First-principles data

## orthorhombic LaYPt2 (Amm2)
r²SCAN results
La quadrupolar asymmetry parameter η_Q: 0.00

## Ba2Nb2O7 (Cmc21), V on Nb's site, site 4a at 0 0.34 0.45, in the growth that favours it most
r2SCAN with HSE06 band edges results
ΔH_f (E_F = E_VBM + E_g/2): 0.99 eV

## CrMnRh2 (Cmmm)
r2SCAN+SOC results
magneto-crystalline anisotropy energy density K_MCA: 0.039 MJ/m³
magnetic anisotropy energy (MAE): 0.0066 meV per magnetic atom

## orthorhombic cesium thiocyanate (CsSCN) (Pnma), n-type conduction
HSE06+SOC results
thermoelectric power at 900 K and a carrier density of 1e+18 cm⁻³: -745 uV/K
thermoelectric power at 900 K and a carrier density of 1e+19 cm⁻³: -547 uV/K
thermoelectric power at 900 K and a carrier density of 1e+20 cm⁻³: -350 uV/K
thermoelectric power at 900 K and a carrier density of 1e+21 cm⁻³: -162 uV/K